Calculated properties

crystal  case  functional  remark  result
clean Ge(111)-2×2 adatom surface  reaction SiF4(g) → SiF3* + F* (dissociative adsorption; SiF3 goes to the Ge rest atom and F to the Ge adatom) at an adatom and the nearest rest atom (bare Ge and bare Ge), surface cell area 1.66 nm²  transition-state theory on HSE06-D3(BJ)//r²SCAN+rVV10  r2SCAN+rVV10 missed its lab check on barriers; a higher saddle may lie on the way  log10 of the rate of crossing the barrier in s⁻¹ (from the gas at 1 Torr, per free site, 300 °C) -1.8; log10 of the rate of crossing the barrier in s⁻¹ (from the gas at 1 Torr, per free site, 400 °C) -1.2; log10 of the rate of crossing the barrier in s⁻¹ (from the gas at 1 Torr, per free site, 500 °C) -0.8; log10 of the rate constant of crossing the barrier in s⁻¹ (from the adsorbed state, 300 °C) 5.7; log10 of the rate constant of crossing the barrier in s⁻¹ (from the adsorbed state, 400 °C) 6.5; log10 of the rate constant of crossing the barrier in s⁻¹ (from the adsorbed state, 500 °C) 7.2
α-cristobalite SiO₂(101) at a hydroxyl coverage of 4.9 nm⁻² (one OH per silanol Si)  reaction Mg-O-H* + ZnEt2 → Mg-O-ZnEt* + C2H6 (next cycle's ligand exchange; following O-H* + MgCp2 → O-Mg(C5H5)* + CpH and then O-Mg(C5H5)* + H2O → O-Mg(OH)* + CpH; the grafted Mg is bonded to two O and one OH of the surface), 1.63 nm² surface cell  transition-state theory on RPBE//r²SCAN+rVV10  r2SCAN+rVV10 missed its lab check on barriers; other bonds change too; the starting surface has a lower form  log10 of the rate of crossing the barrier in s⁻¹ (from the gas at 1 Torr, per free site, 400 °C) -2.8
β-Si3N4(0001) with 6.0 NH2 and 6.0 NH per nm²  reaction N-Ti(NH2)(NMe2)2* + NH3 → N-Ti(NH2)2(NMe2)* + HNMe2 (co-reactant's ligand exchange; following N-H* + Ti(NMe2)4 → N-Ti(NMe2)3* + HNMe2 and then N-Ti(NMe2)3* + NH3 → N-Ti(NH2)(NMe2)2* + HNMe2; the grafted Ti is bonded to one NH of the surface), 1.50 nm² cell  transition-state theory on HSE06-D3(BJ)//r²SCAN+rVV10 with a CCSD(T) cluster correction  r2SCAN+rVV10 missed its lab check on barriers  log10 of the rate of crossing the barrier in s⁻¹ (from the gas at 1 Torr, per free site, 100 °C) -7.0; log10 of the rate of crossing the barrier in s⁻¹ (from the gas at 1 Torr, per free site, 200 °C) -5.0; log10 of the rate of crossing the barrier in s⁻¹ (from the gas at 1 Torr, per free site, 300 °C) -3.6; log10 of the rate of crossing the barrier in s⁻¹ (from the gas at 1 Torr, per free site, 400 °C) -2.6; log10 of the rate constant of crossing the barrier in s⁻¹ (from the adsorbed state, 100 °C) -0.8; log10 of the rate constant of crossing the barrier in s⁻¹ (from the adsorbed state, 200 °C) 1.9
Si(110), with one H on each top Si atom  etch step (*Si)(*SiH)Si(OH)2 + H2O(g) → (*Si)Si(OH)3 + *SiH2 (H2O breaking the Si-Si chain bond; once the site has reacted with 1 H2O), 1.25 nm² cell  transition-state theory on HSE06-D3(BJ)//r²SCAN+rVV10  r2SCAN+rVV10 missed its lab check on barriers  log10 of the rate of crossing the barrier in s⁻¹ (from the gas at 1 Torr, per free site, 25 °C) -19.0; log10 of the rate of crossing the barrier in s⁻¹ (from the gas at 1 Torr, per free site, 250 °C) -10.1; log10 of the rate of crossing the barrier in s⁻¹ (from the gas at 1 Torr, per free site, 600 °C) -5.1; log10 of the rate constant of crossing the barrier in s⁻¹ (from the adsorbed state, 25 °C) -15.6; log10 of the rate constant of crossing the barrier in s⁻¹ (from the adsorbed state, 250 °C) -3.9; log10 of the rate constant of crossing the barrier in s⁻¹ (from the adsorbed state, 600 °C) 2.4
clean Si(001)-2×1, with its top three layers of Ge  reaction SiH4(g) → SiH3* + H* (dissociative adsorption) at the two atoms of one dimer (bare Ge and bare Ge), 2.36 nm² cell  transition-state theory on RPBE//r²SCAN+rVV10  r2SCAN+rVV10 missed its lab check on barriers  log10 of the rate of crossing the barrier in s⁻¹ (from the gas at 1 Torr, per free site, 400 °C) -3.5; log10 of the rate of crossing the barrier in s⁻¹ (from the gas at 1 Torr, per free site, 600 °C) -1.8; log10 of the rate of crossing the barrier in s⁻¹ (from the gas at 1 Torr, per free site, 800 °C) -0.7; log10 of the rate of crossing the barrier in s⁻¹ (from the gas at 1 Torr, per free site, 1000 °C) 0.0